PBEsol on HSE06 geometries run on ZnO, (N_{O} + S_{O}) complex, charge 0, spin 1/2, about Cs symmetry, nucleus: Zn with 3 O at 1.96 to 1.99 Å and 1 N at 1.97 Å, 1.97 Å from the atom with the most spin, mean of 2 alike (remark: the isotropic part lacks core polarization) finished: ⁶⁷Zn Fermi contact parameter a = -3.22 MHz, ⁶⁷Zn anisotropic hyperfine constant b (A∥ = a + 2b) = 4.72 MHz